Y5Sn13 (Immm)
functional: r2SCAN meta-GGA
shortest Sn–Sn bond length: 2.89 Å
nearest-neighbour Y–Sn distance: 3.11 Å

C10H8CdCl4N2 (P21/c)
functional: r2SCAN+rVV10
nearest-neighbour H–C distance: 1.08 Å
nearest-neighbour N–C distance: 1.34 Å
shortest C–C bond length: 1.39 Å
nearest-neighbour C–Cl distance: 1.73 Å
nearest-neighbour N–Cd distance: 2.37 Å
nearest-neighbour Cd–Cl distance: 2.64 Å